Relaxed structures from a DFT study of a Si vacancy near the interface of SiO2 on 4H-SiC(1-100)

They can include metastable forms and reference structures, such as a clean host or a free molecule. Learned potentials proposed many of the starting structures, and made any amorphous part.

A periodic cell (C80H4O69Si111, charge -1, net moment 1 μB), relaxed in HSE06:
264
Lattice="12.3112 0 0 0 10.0772 0 -0.1149 0.7693 25.09" pbc="T T T"
Si 7.63 5.168 0.203
Si 4.533 5.28 0.184
C 7.769 7.074 0.209
C 4.615 7.195 0.163
H 3.046 10.031 0.186
Si 1.483 5.293 0.336
C 1.496 7.186 0.254
Si 10.749 5.147 0.364
C 10.745 7.039 0.375
Si 3.028 2.792 1.139
C 9.154 4.543 1.141
C 6.081 4.578 1.059
Si 3.064 7.762 1.148
Si 6.172 7.771 1.069
Si 6.101 2.693 1.156
Si 9.192 2.698 1.246
Si 12.302 2.654 1.176
C 12.294 4.539 1.175
C 3.05 4.685 1.189
Si 9.22 7.757 1.214
Si 12.283 7.759 1.2
C 3.051 9.63 1.208
C 12.238 9.637 1.208
C 6.174 9.655 1.177
C 9.197 9.654 1.199
Si 4.596 0.205 2.038
C 1.535 2.081 2.035
C 4.555 2.103 2.014
Si 1.506 0.196 2.054
Si 7.671 0.191 2.107
Si 10.731 0.188 2.114
C 7.638 2.087 2.08
C 10.748 2.081 2.084
Si 6.114 5.217 2.884
Si 9.187 5.211 2.928
C 3.062 7.141 2.923
C 6.154 7.117 2.861
C 12.284 7.103 2.947
Si 12.29 5.206 2.975
Si 3.042 5.257 2.974
C 9.211 7.108 2.958
C 1.515 4.556 3.719
Si 1.514 2.72 3.834
Si 4.57 2.712 3.809
Si 7.657 2.708 3.841
Si 10.751 2.707 3.846
C 4.594 4.601 3.808
C 7.647 4.595 3.806
C 10.726 4.591 3.82
Si 1.514 7.726 3.839
Si 7.668 7.735 3.82
Si 10.755 7.731 3.847
Si 4.604 7.752 3.79
C 1.504 9.635 3.819
C 4.6 9.64 3.813
C 7.673 9.624 3.857
C 10.739 9.62 3.864
Si 3.046 0.178 4.704
Si 6.126 0.187 4.715
Si 9.21 0.183 4.742
Si 12.288 0.18 4.73
C 3.048 2.074 4.703
C 6.115 2.08 4.696
C 9.204 2.079 4.722
C 12.285 2.075 4.714
Si 4.601 5.234 5.575
Si 7.666 5.226 5.589
Si 10.755 5.228 5.596
C 4.606 7.123 5.574
C 7.67 7.117 5.593
C 10.741 7.115 5.612
C 1.51 7.246 5.608
Si -0.025 2.722 6.476
Si 3.041 2.689 6.469
Si 6.127 2.705 6.462
Si 9.216 2.71 6.494
C 6.135 4.592 6.466
C 9.198 4.597 6.479
Si -0.022 7.715 6.496
Si 3.051 7.717 6.477
Si 6.136 7.742 6.472
Si 9.212 7.741 6.489
C 3.056 9.627 6.486
C 6.136 9.628 6.484
C 9.213 9.629 6.508
C 12.274 9.626 6.505
C 3.244 4.52 6.602
C 12.145 4.552 6.566
C 4.6 2.063 7.331
C 1.498 2.073 7.355
C 7.667 2.078 7.353
C 10.749 2.079 7.399
Si 1.505 10.255 7.367
Si 4.593 10.252 7.354
Si 7.675 10.263 7.369
Si 10.752 10.265 7.395
Si 6.124 5.222 8.232
C 6.146 7.115 8.245
Si 3.051 5.228 8.294
Si 9.217 5.225 8.257
Si 12.27 5.229 8.264
C -0.039 7.119 8.294
C 3.064 7.116 8.277
C 9.212 7.12 8.268
Si 1.488 2.699 9.114
Si 4.596 2.705 9.073
Si 7.667 2.708 9.116
C 7.66 4.595 9.097
Si 1.512 7.741 9.145
Si 4.622 7.728 9.139
Si 7.678 7.746 9.145
C 4.6 9.611 9.123
C 7.683 9.632 9.143
Si 10.754 2.718 9.176
C 1.49 4.587 9.151
C 4.619 4.594 9.184
C 10.726 4.608 9.224
Si 10.734 7.745 9.179
C 1.502 9.628 9.154
C 10.757 9.635 9.177
C 3.054 2.045 9.904
C 6.113 2.068 9.954
C 9.197 2.08 10.018
Si 3.061 10.225 9.998
Si 6.131 10.263 9.985
Si 9.22 10.275 10.039
C -0.012 2.097 10.102
Si -0.022 10.27 10.075
Si 7.652 5.233 10.839
Si 1.48 5.234 10.908
C 1.518 7.125 10.93
C 4.668 7.112 10.931
C 7.682 7.134 10.934
Si 4.654 5.219 10.98
Si 10.714 5.256 11.016
C 10.71 7.15 10.993
Si 3.036 2.699 11.595
Si 6.071 2.676 11.7
C 3.033 4.587 11.738
Si 9.21 2.688 11.783
C 9.12 4.567 11.787
Si 3.11 7.694 11.765
Si -0.031 7.76 11.801
Si 6.177 7.806 11.823
C 3.076 9.568 11.786
C 6.141 9.679 11.755
C 9.222 9.697 11.832
Si -0.012 2.751 11.91
C 6.212 4.548 11.855
C -0.046 4.647 11.925
Si 9.175 7.82 11.865
C -0.018 9.625 11.879
C 1.616 2.051 12.642
C 4.516 2.094 12.579
C 7.605 2.123 12.629
Si 4.593 10.281 12.636
C 10.737 2.088 12.704
Si 1.571 10.223 12.675
Si 7.65 10.335 12.658
Si 10.764 10.294 12.779
O 8.697 4.939 13.143
O 3.278 6.923 13.222
O 12.236 7.101 13.306
Si 2.983 5.334 13.434
Si 7.156 4.441 13.508
O 6.386 7.509 13.456
O 8.971 7.571 13.5
Si 0.081 5.506 13.604
H 10.671 2.478 13.728
O 2.121 2.524 13.925
O 7.317 2.831 13.871
H 4.632 9.834 14.044
Si 3.759 2.781 14.105
O 1.561 5.249 14.186
O 1.731 9.724 14.212
O 7.611 9.733 14.177
O 3.993 4.405 14.316
Si 7.658 8.107 14.32
O 10.823 9.841 14.361
O 6.63 5.115 14.846
O 11.395 5.095 14.809
O 4.189 2.094 15.478
O 2.793 7.751 15.742
Si 1.765 9.011 15.653
O 7.659 7.836 15.918
Si 11.189 9.426 15.884
O 0.24 8.542 15.958
Si 11.344 4.688 16.369
Si 6.107 5.166 16.365
O 11.026 3.104 16.458
O 5.078 6.418 16.455
O 9.962 8.689 16.603
O 2.292 10.106 16.74
O 11.513 0.629 16.797
Si 3.99 7.535 16.825
Si 4.198 2.846 16.907
O 5.484 3.795 16.954
O 2.956 3.859 17.108
O 0.453 4.931 17.147
O 10.133 5.451 17.098
O 4.63 9.032 17.083
O 7.427 5.274 17.239
Si 8.51 8.362 17.229
Si 11.7 2.042 17.473
O 0.937 2.429 17.719
Si 3.598 10.156 17.706
Si 1.534 3.93 17.848
O 4.19 1.575 17.917
Si 8.795 5.537 18.002
O 7.785 9.644 17.965
O 3.261 7.119 18.215
O 8.673 7.146 18.324
O 11.038 2.151 18.933
O 8.867 4.372 19.144
O 3.198 9.61 19.178
O 1.808 4.335 19.384
Si 8.013 10.21 19.504
Si 3.336 8.033 19.553
O 9.582 9.801 19.641
O 7.881 1.795 19.783
O 4.812 7.786 20.146
Si 8.544 3.263 20.315
O 11.697 8.186 20.367
Si 11.274 2.182 20.535
O 2.08 7.64 20.457
O 7.002 9.323 20.466
Si 10.667 9.393 20.765
Si 1.207 4.356 20.885
O 0.186 3.11 21.017
O 11.523 0.667 21.053
O 9.895 2.814 21.088
O 0.403 5.762 21.055
Si 0.618 7.369 21.081
Si 6.098 8.08 21.075
O 6.917 6.687 21.251
O 7.772 4.199 21.43
O 2.43 4.159 21.957
O 9.675 8.985 21.961
Si 7.791 5.661 22.171
O 9.228 6.444 22.34
O 5.474 8.365 22.526
O 0.638 7.913 22.584
Si 9.371 7.896 23.084
O 2.937 8.989 23.139
Si 2.745 4.521 23.511
Si 4.474 8.941 23.636
O 7.32 5.477 23.721
Si 1.41 8.802 23.673
O 0.76 10.307 23.702
O 4.099 5.427 23.756
O 4.978 10.501 23.755
O 7.652 0.902 23.884
O 10.493 0.874 23.914
O 1.463 5.435 23.918
O 7.997 8.234 23.92
H 10.659 5.514 24.038
O 10.643 8.119 24.059
Si 11.981 1.04 24.591
Si 6.179 1.12 24.581
Si 9.073 1.21 24.631
O 2.862 3.273 24.576
O -0.096 2.656 24.783
O 5.966 2.727 24.765
O 9.081 2.829 24.834

A periodic cell (C80H4O69Si111, charge -2, net moment 2 μB), relaxed in HSE06:
264
Lattice="12.3112 0 0 0 10.0772 0 -0.1149 0.7693 25.09" pbc="T T T"
Si 7.647 5.163 0.213
Si 4.547 5.273 0.171
C 7.78 7.069 0.211
C 4.628 7.192 0.156
H 3.053 10.032 0.185
Si 1.496 5.284 0.333
C 1.504 7.182 0.252
Si 10.761 5.142 0.369
C 10.754 7.035 0.377
Si 3.034 2.792 1.134
C 9.167 4.539 1.149
C 6.094 4.574 1.053
Si 3.073 7.757 1.148
Si 6.18 7.767 1.07
Si 0.004 2.655 1.177
Si 6.11 2.69 1.158
C 12.303 4.536 1.164
C 3.074 4.684 1.162
Si 9.231 7.753 1.219
Si 12.291 7.753 1.205
C 3.06 9.625 1.204
C 9.207 9.65 1.203
C 12.245 9.632 1.209
C 6.183 9.652 1.177
Si 9.206 2.695 1.254
Si 4.601 0.203 2.038
C 1.546 2.075 2.028
C 4.564 2.1 2.009
Si 1.515 0.2 2.053
Si 7.679 0.189 2.111
Si 10.742 0.186 2.121
C 7.647 2.083 2.082
C 10.76 2.078 2.087
Si 6.121 5.212 2.884
Si 9.21 5.206 2.943
C 3.072 7.133 2.914
C 6.162 7.114 2.859
C 12.293 7.096 2.947
Si 0.033 5.186 2.996
Si 3.027 5.234 2.966
C 9.22 7.105 2.961
C 1.552 4.577 3.739
Si 4.574 2.714 3.807
Si 7.666 2.706 3.845
Si 1.528 2.77 3.83
C 4.603 4.599 3.796
C 7.657 4.593 3.805
C 10.748 4.591 3.83
Si 1.525 7.725 3.822
Si 4.606 7.747 3.785
Si 7.675 7.73 3.821
C 1.51 9.635 3.818
C 4.605 9.637 3.811
Si 10.769 2.712 3.855
Si 10.768 7.722 3.853
C 7.678 9.62 3.859
C 10.749 9.617 3.868
Si -0.014 0.194 4.734
Si 3.049 0.186 4.7
Si 6.13 0.186 4.714
Si 9.218 0.181 4.744
C -0.012 2.087 4.72
C 3.054 2.075 4.697
C 6.121 2.078 4.694
C 9.212 2.077 4.724
Si 4.58 5.227 5.567
Si 7.664 5.219 5.592
Si 10.789 5.206 5.632
C 4.606 7.121 5.571
C 7.67 7.113 5.593
C 10.743 7.108 5.617
C 1.518 7.302 5.609
Si 3.029 2.705 6.46
Si 6.122 2.706 6.459
Si 9.22 2.711 6.498
Si -0.029 2.772 6.486
C 6.124 4.592 6.46
C 9.188 4.596 6.48
Si 3.066 7.729 6.482
Si 6.135 7.738 6.468
Si 9.214 7.733 6.487
Si 12.278 7.71 6.507
C 3.057 9.634 6.486
C 6.135 9.626 6.484
C 9.212 9.622 6.509
C 12.274 9.624 6.507
C 3.212 4.533 6.58
C 12.167 4.569 6.587
C 4.593 2.066 7.328
C 1.494 2.075 7.356
C 7.663 2.076 7.353
C 10.745 2.069 7.404
Si 1.501 10.263 7.365
Si 4.592 10.259 7.35
Si 7.674 10.262 7.366
Si 10.75 10.267 7.395
Si 6.114 5.217 8.225
Si 12.25 5.207 8.246
C 6.141 7.112 8.244
Si 3.029 5.222 8.273
Si 9.215 5.216 8.258
C 3.058 7.114 8.277
C 9.208 7.115 8.271
C 12.265 7.112 8.302
Si 1.482 2.701 9.108
Si 4.588 2.706 9.066
Si 7.662 2.706 9.112
C 7.65 4.593 9.099
Si 1.503 7.736 9.142
Si 4.616 7.725 9.135
Si 7.674 7.742 9.141
C 4.595 9.609 9.122
C 7.678 9.628 9.144
Si 10.747 2.72 9.173
C 1.48 4.584 9.157
C 4.605 4.594 9.179
Si 10.731 7.739 9.179
C 1.498 9.625 9.155
C 10.752 9.629 9.181
C 10.711 4.606 9.252
C 3.049 2.042 9.905
C 6.105 2.066 9.953
C 9.189 2.076 10.022
Si 3.055 10.224 9.993
Si 6.126 10.261 9.98
Si 9.215 10.274 10.035
C -0.017 2.094 10.104
Si -0.027 10.269 10.071
Si 7.646 5.23 10.837
Si 1.472 5.23 10.903
C 1.513 7.122 10.932
C 4.662 7.109 10.93
C 7.676 7.131 10.935
Si 4.644 5.215 10.971
Si 10.701 5.251 11.023
C 10.704 7.147 11
Si 3.029 2.698 11.59
Si 6.065 2.674 11.694
C 3.027 4.584 11.74
Si 9.203 2.688 11.782
C 9.11 4.568 11.801
Si 3.104 7.691 11.762
Si -0.036 7.756 11.8
Si 6.171 7.803 11.819
C 3.071 9.565 11.786
C 6.135 9.677 11.754
C 9.216 9.694 11.834
Si -0.018 2.75 11.905
C 6.202 4.546 11.855
C -0.053 4.645 11.931
Si 9.171 7.817 11.862
C -0.023 9.622 11.881
C 1.61 2.05 12.642
C 4.51 2.091 12.578
C 7.596 2.121 12.63
Si 4.587 10.279 12.632
C 10.731 2.086 12.705
Si 1.566 10.223 12.669
Si 7.644 10.334 12.655
Si 10.758 10.293 12.774
O 8.68 4.934 13.158
O 3.272 6.922 13.224
O 12.235 7.1 13.31
Si 2.978 5.332 13.431
Si 7.139 4.436 13.506
O 6.379 7.508 13.457
O 8.967 7.569 13.502
Si 0.08 5.504 13.6
H 10.667 2.475 13.728
O 2.115 2.519 13.928
O 7.301 2.826 13.874
H 4.627 9.835 14.041
Si 3.753 2.78 14.1
O 1.558 5.248 14.191
O 1.726 9.728 14.213
O 7.605 9.732 14.177
O 3.986 4.403 14.32
Si 7.653 8.107 14.315
O 10.818 9.843 14.362
O 6.618 5.109 14.849
O 11.394 5.097 14.811
O 4.184 2.094 15.477
Si 1.761 9.014 15.649
O 2.79 7.754 15.743
O 7.656 7.837 15.917
Si 11.185 9.427 15.881
O 0.238 8.544 15.962
Si 11.339 4.689 16.367
Si 6.099 5.165 16.365
O 11.022 3.104 16.46
O 5.074 6.419 16.459
O 9.963 8.686 16.605
O 2.287 10.105 16.742
O 11.507 0.628 16.801
Si 3.986 7.538 16.824
Si 4.19 2.848 16.903
O 5.476 3.797 16.962
O 2.949 3.861 17.107
O 10.126 5.45 17.096
O 4.628 9.034 17.082
O 0.445 4.931 17.153
O 7.419 5.273 17.243
Si 8.508 8.361 17.226
Si 11.696 2.042 17.473
O 0.934 2.429 17.717
Si 3.595 10.158 17.705
Si 1.529 3.93 17.849
O 4.183 1.578 17.916
Si 8.789 5.535 18
O 7.789 9.644 17.965
O 3.257 7.123 18.214
O 8.669 7.145 18.323
O 11.038 2.154 18.934
O 8.866 4.368 19.14
O 3.2 9.611 19.179
O 1.808 4.334 19.383
Si 8.019 10.207 19.506
Si 3.341 8.034 19.553
O 9.589 9.799 19.641
O 7.885 1.793 19.784
O 4.821 7.786 20.134
Si 8.546 3.263 20.317
O 11.705 8.187 20.364
Si 11.278 2.184 20.537
O 2.086 7.639 20.457
O 7.008 9.319 20.464
Si 10.673 9.392 20.768
Si 1.215 4.359 20.889
O 11.528 0.668 21.049
O 0.189 3.113 21.015
O 9.898 2.816 21.087
O 0.408 5.764 21.051
Si 0.624 7.371 21.085
Si 6.101 8.077 21.075
O 6.916 6.682 21.248
O 7.774 4.2 21.427
O 2.441 4.159 21.95
O 9.682 8.984 21.961
Si 7.798 5.663 22.175
O 9.234 6.45 22.319
O 5.471 8.367 22.517
O 0.645 7.92 22.582
Si 9.379 7.893 23.087
O 2.943 8.992 23.137
Si 2.763 4.525 23.509
Si 4.48 8.943 23.641
O 4.124 5.425 23.73
O 7.341 5.476 23.722
Si 1.418 8.802 23.681
O 0.763 10.306 23.699
O 4.992 10.5 23.749
O 7.664 0.897 23.884
O 10.499 0.869 23.913
O 1.48 5.443 23.902
O 8.002 8.224 23.916
H 10.642 5.525 24.036
O 10.651 8.117 24.058
Si 11.987 1.038 24.598
Si 6.19 1.117 24.585
Si 9.083 1.207 24.639
O 2.876 3.271 24.562
O -0.093 2.653 24.778
O 5.98 2.724 24.763
O 9.089 2.826 24.838

A periodic cell (C80H4O69Si111, charge -3, net moment 1 μB), relaxed in HSE06:
264
Lattice="12.3112 0 0 0 10.0772 0 -0.1149 0.7693 25.09" pbc="T T T"
Si 7.637 5.16 0.219
Si 4.541 5.27 0.176
C 7.772 7.067 0.212
C 4.622 7.19 0.157
H 3.051 10.03 0.188
Si 1.488 5.28 0.334
C 1.499 7.179 0.253
Si 10.745 5.14 0.357
C 10.746 7.035 0.373
Si 3.027 2.791 1.138
C 9.157 4.537 1.145
C 12.284 4.532 1.139
C 6.086 4.573 1.055
Si 6.173 7.765 1.078
Si -0.002 2.654 1.173
Si 6.101 2.688 1.163
C 3.068 4.683 1.159
Si 3.067 7.753 1.157
Si 9.225 7.751 1.22
Si 12.284 7.75 1.207
C 3.055 9.62 1.206
C 6.177 9.649 1.18
C 9.2 9.648 1.203
C 12.239 9.629 1.207
Si 9.198 2.693 1.256
Si 4.593 0.202 2.047
C 1.538 2.07 2.021
C 4.557 2.099 2.01
Si 1.511 0.199 2.056
Si 7.673 0.188 2.117
Si 10.737 0.186 2.124
C 7.641 2.082 2.082
C 10.753 2.076 2.084
Si 6.105 5.209 2.899
Si 9.2 5.203 2.944
C 3.066 7.129 2.918
C 6.156 7.112 2.862
C 12.286 7.094 2.942
Si 0.023 5.178 2.983
Si 3.009 5.226 2.98
C 9.214 7.103 2.958
C 1.522 4.573 3.708
Si 4.562 2.72 3.817
Si 7.658 2.706 3.849
Si 1.521 2.783 3.831
C 4.591 4.599 3.808
C 7.65 4.592 3.804
C 10.737 4.589 3.821
Si 1.519 7.722 3.823
Si 4.599 7.741 3.799
Si 7.67 7.728 3.824
C 1.506 9.635 3.818
C 4.6 9.636 3.816
Si 10.765 2.712 3.855
Si 10.764 7.72 3.853
C 7.674 9.619 3.86
C 10.744 9.615 3.867
Si -0.016 0.197 4.735
Si 3.044 0.197 4.71
Si 6.124 0.186 4.719
Si 9.215 0.181 4.745
C -0.018 2.086 4.716
C 3.046 2.085 4.704
C 6.116 2.077 4.696
C 9.208 2.076 4.723
Si 4.545 5.204 5.616
Si 7.661 5.214 5.597
Si 10.784 5.202 5.63
C 4.611 7.116 5.577
C 7.671 7.111 5.593
C 10.741 7.108 5.615
C 1.516 7.317 5.61
Si 6.118 2.711 6.465
Si 9.221 2.713 6.499
Si -0.024 2.781 6.483
Si 3.037 2.783 6.467
C 6.14 4.593 6.458
C 9.186 4.597 6.474
Si 3.07 7.714 6.485
Si 6.133 7.734 6.468
Si 9.214 7.732 6.485
Si 12.277 7.711 6.506
C 3.059 9.629 6.488
C 6.138 9.622 6.486
C 9.213 9.621 6.51
C 12.275 9.626 6.507
C 3.173 4.573 6.567
C 12.148 4.569 6.578
C 4.595 2.059 7.329
Si 4.593 10.263 7.35
C 1.498 2.082 7.353
C 7.666 2.075 7.353
C 10.745 2.067 7.403
Si 1.509 10.273 7.36
Si 7.674 10.262 7.365
Si 10.752 10.269 7.392
Si 3.052 5.202 8.224
Si 6.114 5.209 8.224
Si 12.264 5.203 8.23
C 6.146 7.109 8.247
Si 9.222 5.213 8.253
C 3.068 7.111 8.282
C 9.213 7.113 8.271
C 12.271 7.111 8.3
Si 1.488 2.706 9.098
Si 4.593 2.713 9.059
Si 7.665 2.705 9.11
C 7.658 4.592 9.102
Si 1.515 7.732 9.133
Si 4.619 7.721 9.133
Si 7.677 7.739 9.138
C 4.601 9.606 9.125
C 7.683 9.626 9.145
Si 10.752 2.721 9.169
C 1.49 4.584 9.151
C 4.619 4.595 9.201
C 10.718 4.606 9.25
Si 10.738 7.737 9.174
C 1.502 9.623 9.152
C 10.756 9.627 9.18
C 3.054 2.042 9.903
C 6.111 2.065 9.956
C 9.194 2.075 10.023
Si 3.06 10.225 9.986
Si 6.129 10.262 9.978
Si 9.22 10.273 10.031
C -0.012 2.093 10.102
Si -0.02 10.269 10.063
Si 7.653 5.227 10.838
Si 1.483 5.228 10.888
C 1.519 7.121 10.931
C 4.669 7.108 10.936
C 7.682 7.13 10.938
Si 4.654 5.212 10.97
Si 10.708 5.248 11.016
C 10.71 7.145 10.999
Si 3.034 2.699 11.583
Si 6.072 2.676 11.692
C 3.032 4.583 11.743
Si 9.209 2.688 11.779
C 9.119 4.568 11.804
Si 3.109 7.689 11.759
Si -0.028 7.754 11.794
Si 6.175 7.801 11.817
C 3.076 9.564 11.786
C 6.141 9.676 11.757
C 9.221 9.693 11.834
Si -0.012 2.749 11.897
C 6.213 4.547 11.869
C -0.045 4.644 11.928
Si 9.178 7.815 11.858
C -0.018 9.62 11.879
C 1.615 2.05 12.638
C 4.516 2.092 12.578
C 7.603 2.12 12.634
Si 4.591 10.279 12.628
C 10.738 2.085 12.703
Si 1.571 10.224 12.66
Si 7.65 10.334 12.652
Si 10.764 10.293 12.766
O 8.695 4.929 13.167
O 3.272 6.923 13.227
O 12.241 7.1 13.309
Si 2.979 5.331 13.426
Si 7.153 4.431 13.507
O 6.385 7.507 13.461
O 8.976 7.569 13.503
Si 0.087 5.502 13.59
H 10.673 2.475 13.726
O 2.119 2.517 13.929
O 7.314 2.823 13.883
H 4.625 9.836 14.039
Si 3.756 2.782 14.092
O 1.562 5.247 14.195
O 1.723 9.734 14.211
O 7.613 9.733 14.179
O 3.986 4.404 14.326
Si 7.66 8.107 14.31
O 10.822 9.847 14.362
O 11.4 5.1 14.81
O 6.635 5.103 14.857
O 4.182 2.098 15.476
Si 1.763 9.019 15.641
O 2.792 7.76 15.742
O 7.663 7.837 15.916
Si 11.189 9.43 15.876
O 0.242 8.548 15.966
Si 11.338 4.691 16.36
Si 6.1 5.167 16.363
O 11.021 3.106 16.46
O 5.075 6.423 16.457
O 9.969 8.691 16.609
O 2.288 10.11 16.738
O 11.508 0.63 16.803
Si 3.988 7.543 16.82
Si 4.187 2.853 16.898
O 5.471 3.802 16.965
O 2.945 3.865 17.109
O 10.119 5.448 17.088
O 4.629 9.039 17.083
O 0.439 4.933 17.159
Si 8.513 8.362 17.222
O 7.408 5.28 17.261
Si 11.695 2.044 17.473
O 0.932 2.431 17.721
Si 3.593 10.163 17.701
O 4.18 1.583 17.915
Si 1.526 3.934 17.852
Si 8.788 5.538 18
O 7.79 9.644 17.965
O 3.257 7.127 18.21
O 8.677 7.148 18.322
O 11.036 2.157 18.934
O 8.871 4.368 19.138
O 3.195 9.617 19.175
O 1.807 4.336 19.385
Si 3.337 8.039 19.549
Si 8.018 10.207 19.506
O 9.588 9.803 19.641
O 7.883 1.794 19.782
O 4.817 7.794 20.128
Si 8.544 3.266 20.317
O 2.08 7.642 20.449
O 11.702 8.19 20.364
Si 11.276 2.187 20.538
O 7.005 9.32 20.462
Si 10.669 9.394 20.771
Si 1.215 4.362 20.894
O 11.527 0.67 21.047
O 0.187 3.117 21.012
O 0.405 5.767 21.047
O 9.895 2.817 21.086
Si 0.622 7.375 21.088
Si 6.094 8.079 21.078
O 6.901 6.68 21.244
O 7.768 4.204 21.42
O 2.441 4.162 21.949
O 9.674 8.987 21.958
Si 7.789 5.668 22.175
O 9.223 6.459 22.3
O 5.46 8.37 22.515
O 0.644 7.923 22.58
Si 9.371 7.895 23.087
O 2.938 8.994 23.136
Si 2.763 4.529 23.514
Si 4.473 8.943 23.649
O 4.126 5.427 23.725
O 7.338 5.478 23.719
Si 1.414 8.803 23.69
O 0.754 10.304 23.695
O 4.99 10.499 23.749
O 7.657 0.894 23.885
O 10.49 0.867 23.911
O 1.481 5.451 23.893
O 7.992 8.217 23.911
H 10.6 5.54 24.019
O 10.644 8.12 24.053
Si 11.979 1.035 24.601
Si 6.185 1.115 24.593
Si 9.076 1.205 24.644
O 2.872 3.271 24.558
O -0.103 2.649 24.77
O 5.976 2.722 24.764
O 9.081 2.825 24.836
